Calculated properties

Calculations on clean monoclinic ZrO$_{2}$($\bar{1}$11) substrate after Si$_{2}$Cl$_{6}$ adsorption (adsorbed without dissociation, 0.75/nm²) with r2SCAN+rVV10 (remark: at best metastable, as a reacted form is lower in r2SCAN+rVV10) yield a surface distortion energy of 1.30 eV, an E(adsorbate in adsorbed geometry) − E(relaxed free adsorbate) of 2.27 eV, an interaction energy of the strained adsorbate and surface in the distortion/interaction analysis of -5.62 eV and a change in nonlocal dispersion energy on adsorption of -0.71 eV.

With r2SCAN+rVV10, we obtain for a C atom (bonded to H and 2 C, and to Mo of the surface; C-C 1.43 to 1.46 Å, C-surface Mo 2.21 Å; one of 2 alike) of intact adsorbed benzaldehyde on bare Mo(110) (coverage 0.89 per nm²) a C–H bond length of 1.08 Å and a z − z(top heavy atom of the adsorbate-free surface) of 2.3 Å.

With ωB97M-V//ωB97X-D3(BJ), we obtain for the RuOF$_{2}$ + O⁻ channel of DEA to gaseous RuO$_{2}$F$_{2}$ (remark: not checked against measurements; unsure, as CCSD(T) disagrees) a thermochemical threshold at 0 K of 1.75 eV.

Calculations on gaseous AlMe(NMe2) (name: (dimethylamido)(methyl)aluminium) with ωB97X-D3(BJ) yield an E$_{ZPE}$ of 3.214 eV.

Calculations on the Cl–As pair (neutral atoms, isolated) (energetically most favorable electronic state identified) with scalar-relativistic r2SCAN yield an E(HOMO) at a distance of 1.8 Å of -5.10 eV and an E(HOMO) at a distance of 2 Å of -5.59 eV.

With ωB97M-V/SMD//B3LYP-D4 with no outer waters, we obtain for [AgCl$_{2}$]⁻(aq) (linear, S = 0) an Ag partial atomic charge (IAO) of 0.58 e and an average intrinsic atomic orbital (IAO) charge per Cl ligand of -0.79 e.

Calculations on a surface Rh atom (bonded to 9 Rh, and to S of the adsorbate; 0.1 Å above the adsorbate-free surface's top heavy atom; one of 2 alike) beside reacted EtSH (split into C2H5S (on Rh) and H (on Rh)) on clean Rh(111) surface (surface coverage 1.01 nm⁻²) with RPBE ΔSCF on r2SCAN+rVV10 geometries (remark: its lab check passed, but had no case like this; other products may be lower) yield an E$_{B}$(Rh 3d5/2) (E$_{F}$ = 0, calibrated to one experimental line) of 307.03 eV and a rhodium 3d5/2 core-electron binding energy shift (ΔCEBE) from the same level in the substrate of -0.19 eV.

With ωB97M-V//ωB97X-D3(BJ), we obtain for gaseous Mo(O)Me⁺ (cation of: methyloxomolybdenum) a multiplicity of the most stable spin state of 3.

Calculations on substitutional Pt on the C site (Pt$_\text{C}$) in zinc-blende SiC (charge state +1, 1 unpaired electron, free-carrier scattering neglected, defect concentration 1 × 10²⁰ cm⁻³) with PBEsol (partly with r2SCAN force constants) + T-matrix and Boltzmann transport (remark: the same calculation in r2SCAN missed its lab check on dopants that give free carriers; the defect's scattering is probably a little low; leaves out scattering by the defect's spin or reorientation; from a small supercell, whose images affect the defect strongly; rough, as it relaxed to another structure than r2SCAN's; that move may be an artifact of one k-point; rough, as its distortion may be an artifact of one k-point) yield an average phonon-defect scattering rate at 2 THz due to force-constant changes only of 0.22 ns⁻¹, an average phonon-defect scattering rate at 3 THz due to force-constant changes only of 1.5 ns⁻¹, an average phonon-defect scattering rate at 4 THz due to force-constant changes only of 33 ns⁻¹, an average phonon-defect scattering rate at 6 THz due to force-constant changes only of 160 ns⁻¹, an average phonon-defect scattering rate at 8 THz due to force-constant changes only of 140 ns⁻¹ and an average phonon-defect scattering rate at 12 THz due to force-constant changes only of 110 ns⁻¹.

With PBE0-D3(BJ)//ωB97X-D3(BJ), we obtain for the gas-phase EI fragmentation pathway IrOF$_{4}$ + e⁻ → IrF$_{4}$ + O⁺ + 2e⁻ (remark: not checked against measurements) a thermochemical threshold at 0 K of 16.43 eV.

Calculations on one CO2 molecule in vitreous SiO$_{2}$ (passing through a ring of 9 Si and 9 O at one periodic cell's bottleneck, centred 2.19 Å from the nearest atom of the undisturbed structure, closest contact 2.53 Å between C of the gas and O of the glass) with PBE0-D3(BJ) on r2SCAN+rVV10 geometries (remark: not checked against measurements; a learned potential made the glass) yield an E$_{TS}$ − E$_{gas}$ for permeation (TS: highest point of the easiest path through the glass, gas: free-gas reference state) of 0.79 eV and an E$_{TS}$ − E$_{min}$ for diffusion (TS: highest point of the easiest path through the glass, min: lowest-energy site) of 1.31 eV.

With ωB97M-V//ωB97X-D3(BJ), we obtain for the gas-phase dissociative electron attachment e⁻ + SbH2(NHMe) → SbH(NHMe)⁻ + H (remark: not checked against measurements) a thermochemical threshold at 0 K of 1.59 eV.

Calculations on the reaction Ru(CO)* → Ru(CO)(g) at the added Ru atom (originally bonded to 3 Ru) on Ru(0001) with one atom added on the surface (cell area 1.57 nm²) with r2SCAN+rVV10 (remark: not checked against measurements; its electronic state is in doubt) yield an energy to desorb the etch product of 4.41 eV.

With HSE06-D3(BJ)//r2SCAN+rVV10, we obtain for the reaction O-H* + Ru(EtCp)(NC4H4) → O-Ru(EtCp)* + pyrrole (Ru(EtCp)(NC4H4) = (ethylcyclopentadienyl)(pyrrolyl)ruthenium) on β-Si$_{3}$N$_{4}$(0001) slab carrying 6.0 OH and 6.0 NH surface groups per nm² (supercell area of 1.50 nm²) (remark: r2SCAN+rVV10 missed its lab check on barriers; the slab has a lower form) an activation energy E$_{a}$ referenced to the adsorbed state of 1.26 eV and a TS energy relative to separated reactants of 0.15 eV.

With GGA-PBEsol, we obtain for layered perovskite Sr$_{4}$Ti$_{3}$O$_{10}$ (Ruddlesden-Popper type) with Zr occupying 1 of the Ti sites in every 2 formula units (stress-free, space group C2/m, the ideal Ruddlesden-Popper cell's axes a ≤ b, single domain at 0 K and fixed strain) (remark: the same calculation in r2SCAN+rVV10 missed its lab check) a minimum principal static relative permittivity of 50.4, an intermediate principal static dielectric constant of 255 and a max. principal static k-value of 271.

Calculations on the breakup of free ScCl$_{3}$(CO)⁺ into the CO⁺ fragment ion and its neutral partner ScCl$_{3}$ with ωB97M-V//ωB97X-D3(BJ) (remark: not checked against measurements) yield an energy change on dissociation at 0 K of 4.23 eV.

Calculations on the gas-phase reaction Sc(iPr)3 → ScH(iPr)2 + propene with transition-state theory on PBE0-D3(BJ) (remark: not checked against measurements; the saddle lies below the separated products) yield a log10 of the first-order rate coefficient at the high-pressure limit, in s⁻¹, at 200 °C of 4.8, a log10 of the first-order rate coefficient at the high-pressure limit, in s⁻¹, at 300 °C of 6.2 and a log10 of the first-order rate coefficient at the high-pressure limit, in s⁻¹, at 400 °C of 7.2.

With r2SCAN + T-matrix and Boltzmann transport, we obtain for substitutional P on the Al site (P$_\text{Al}$) in zinc-blende AlAs (charge state +2, free-carrier scattering neglected) (remark: this method missed its lab check on dopants that give free carriers; the defect's scattering is probably a little low) a lattice thermal conductivity at 300 K for a defect concentration of 1 × 10¹⁷ cm⁻³ of 100 W/(m K), a phonon heat conductivity for 1 × 10¹⁸ defects per cubic centimetre at 300 K of 99.4 W/(m K), a phonon thermal conductivity at 300 K and a defect density of 1 × 10¹⁹ cm⁻³ of 91.1 W/(m K), a lattice thermal conductivity (LTC) with 1 × 10^20 defects/cm^3 at T = 300 K of 58.9 W/(m K) and a κ$_{L}$ at 300 K with 1 × 10²¹ defects/cm³ of 25.9 W/(m K).

With r2SCAN-D4//ωB97X-D3(BJ), we obtain for the (CH$_{3}$)$_{2}$CN + H⁻ channel of DEA to gaseous NiPr (parent molecule: isopropylnitrene) (remark: not checked against measurements) a thermochemical threshold at 0 K of 0.49 eV.

With ωB97M-V//ωB97X-D3(BJ), we obtain for the gas-phase dissociative ionization e⁻ + Ru(CO)2(NH3) → Ru(CO)(NH3)⁺ + CO + 2 e⁻ (remark: not checked against measurements; unsure, as CCSD(T) disagrees; a ground state's spin is unsure) a thermochemical threshold at 0 K of 8.20 eV.

With rev-vdW-DF2, we obtain for the AlH$_{3}$Cl* → AlH$_{3}$* + Cl* step on the Al-terminated γ-TiAl(110) slab (remark: this method puts whole depositions too far uphill; a bond is so stretched that an adsorbate may be little more than its pieces) an energy of reaction with all species adsorbed separately of 0.59 eV.

With r2SCAN + dilute-defect thermodynamics, we obtain for Pt vacancy in Pt2Al3 (P-3m1) (remark: not checked against measurements) an effective energy of formation of the defect at low temperature, stoichiometric crystal of 1.65 eV.

With HSE06 on r2SCAN geometries, we obtain for an In atom (neighbours O at 2.09, 2.12, 2.13, 2.18, 2.18 and 2.26 Å; nearest metal Ga at 2.89 Å; 6.94 Å from the defect) at an O vacancy holding one H (charge 0; as H on metal; the missing O was bonded to 2 In and 2 Zn; nearest metals Zn at 1.9 Å, In at 2.1 Å, In at 2.3 Å, Zn at 2.4 Å and Ga at 2.7 Å) in In-Ga-Zn oxide (amorphous, 2:1:2 metal atomic ratio) (remark: a learned potential made the glass; it may ionize in a larger cell; this form is never the stable one in HSE06) a l = 0 component of the spin population in the atom's PAW augmentation sphere of 0.002 electrons, an on-site p spin magnetisation within the PAW radius of 0.000 electrons and a l = 2 spin population in the atom's PAW augmentation sphere of 0.000 electrons.

Calculations on CH$_{3}$F adsorbed on the Ir(111) surface with r2SCAN+rVV10//rev-vdW-DF2 (remark: the same calculation in rev-vdW-DF2 missed its lab check) yield a ΔE$_{ads}$ (negative for stable adsorption) of -0.34 eV and a formation energy E$_{f}$ with respect to gaseous CH$_{4}$, HF and H$_{2}$ of 0.86 eV.